| crystal | case | functional | remark | thermochemical threshold energy at 0 K [eV] |
|---|---|---|---|---|
| gas-phase ion-pair formation e⁻ + ZnCl(OMe) → ZnCl⁻ + OCH3⁺ (rearranged) + e⁻ | - | PBE0-D3(BJ)//ωB97X-D3(BJ) | not checked against measurements | 8.56 |
| gas-phase dissociative electron attachment e⁻ + OPh → Ph⁻ + O | parent molecule: phenoxyl radical | B2GP-PLYP-D3(BJ)//ωB97X-D3(BJ) | not checked against measurements; spin-contaminated | 4.14 |